Neutral antisite arsenic on the nickel sublattice (As_{Ni}) (4-fold site) in tetragonal Ni₃PdLa₂As₄ (P4̄m2, #115) (periodic cell with 30 atoms) was studied in PBEsol, where its electronic density of states near the Fermi level (within about 0.4 eV) equals 0.418 states/eV per atom.

A neutral silicon monovacancy (V_{Si}) (site 6 of 11) in monoclinic Ge₄Si₁₁C (Pm, #6) (periodic cell with 32 atoms) was studied in HSE06, where its electronic density of states near the Fermi level (within about 0.4 eV) equals 0.089 states/eV per atom.

Within LDA, a boron substitutional on carbon (B_{C}) in cubic Rh₆Mg₂C (Fm3̄m, #225) (sublattice concentration 1/4) is found to have an electronic density of states near the Fermi level (within about 0.4 eV) of 0.790 states/eV per atom.

Within TM, a neutral iridium monovacancy (V_{Ir}) in orthorhombic In₄IrLa (Pmma, #51) (periodic cell with 24 atoms) (remark: doubtful: the average over energy may be far from the value at the Fermi level itself, and can even change the other way) is found to have an electronic density of states near the Fermi level (within about 0.4 eV) of 0.432 states/eV per atom.